Calculated properties

Ti3Ni7 (C2/m), (510) surface by RPBE (remark: on (510)) => Ea(H2(g) dissociative adsorption, RPBE) 0.00 eV
Bi14MoO24 (P1), Be_i defect by r²SCAN, against HSE06's band edges => donor energy level below the bottom of the conduction band 0.81 eV, distance of the deepest charge transition level from the closer band edge 0.81 eV
Heusler ScPd2Al by DFT-LDA => ρ 7.78 g/cm3, energy relative to competing phases -33 meV/atom, density of states at the Fermi level 0.47 per eV per atom
Gd2ZnBi4 (P-4m2) by r²SCAN+rVV10 => max. atomic moment 7.13 Bohr magnetons, μ0M 0.00 T, absolute value of the spin polarization at EF 0.00 %, energetic preference for ferromagnetism over the lowest-lying alternative ordering -12 meV per magnetic atom